First-principles data

At the DFT-LDA level, a (110) slab of CsCl-type CdTm (Pm-3m) (5.2 Å thick) shows a theoretical band gap Eg of 0.00 eV.
At the vdW-DF-cx level, v_Cl× in In4ClI3 (Cmmm) (calculated in a cell of 32 atoms) (remark: doubtful: the cell's symmetry or starting geometry may have kept it from a lower structure) shows a theoretical maximum gap around the Fermi energy of 0.867 eV and a theoretical E_LUMO − E_HOMO of 0.000 eV.
At the r²SCAN+D3(BJ) level, v_S× (site 3 of 5) in Sn3TiS5Se3 (P1) (calculated in a cell of 24 atoms) shows a near-Fermi-level density of states (DOS, window half-width ≈ 0.4 eV) of 0.159 states/eV per atom.
According to DFT (PBEsol), Ge7S2SeTe4 (Cm) has a unit-cell parameter a of 6.968 Å, a lattice parameter b of 4.023 Å and a unit-cell parameter c of 23.59 Å.
According to vdW-DF3-opt1, a (001) slab of BiInAg (Immm) (11.7 Å thick) (remark: doubtful) has a near-Fermi-level density of states (DOS, window half-width ≈ 0.2 eV) of 0.575 states/eV per atom.
According to r2SCAN meta-GGA, Cd_Te× (next to 4 Cd) in ZnCd3Se2Te2 (Pmm2) (32-atom simulation cell, with respect to the elemental phases) has a defect formation enthalpy ΔHf of 2.67 eV.
At the DFT-LDA level, In3BiTe6 (P2_1/m) shows a near-Fermi-level density of states (DOS, window half-width ≈ 0.4 eV) of 0.206 states/eV per atom.
At the r2SCAN meta-GGA level, a slab model of the (11-20) surface of In2AgNi2 (thickness ≈ 9 Å) shows a near-Fermi-level density of states (DOS, window half-width ≈ 0.2 eV) of 0.594 states/eV per atom.
At the DFT (PBEsol) level, the (100) surface of TiNb2Ge2 (P4/mbm) (6.7 Å film) shows an E_surf of 2.64 J m⁻².
According to MACE-MPA-0 (machine-learned potential), NiBaSi (Cmce) has a G_VRH of 24.85 GPa, an isotropic Young's modulus in the Voigt–Reuss–Hill (VRH) scheme of 65.25 GPa, a Voigt-Reuss-Hill Poisson ratio ν_VRH of 0.313, an aggregate compressional wave velocity VP of 4.255 km/s, a shear sound speed (polycrystalline) of 2.219 km/s and a θD^el of 254.2 K.
According to HSE06+D3, a nanosheet of CdAt2 (R-3m) (4 monolayers) has a mean distance to the closest neighbouring atom of 3.086 Å, a thickness t measured between outermost atomic centres of 25.05 Å and an average layer-to-layer distance of 7.163 Å.
According to PET-OMAD-S (machine-learned potential), In4PSb3 (R3m) has an enthalpy of formation of -0.07 eV per atom.